{"formula": "YGaN2", "sg": "Cm, no. 8", "xc": "MACE-MPA-0 (machine-learned potential)", "G_H [GPa]": 35.60, "Young's modulus (Voigt–Reuss–Hill average) [GPa]": 95.84, "Poisson's ratio (Voigt–Reuss–Hill average)": 0.346, "speed of sound (longitudinal, polycrystalline) [km/s]": 5.369, "transverse sound velocity v_t of the polycrystalline aggregate [km/s]": 2.604, "Debye characteristic temperature from elastic data [K]": 355.2}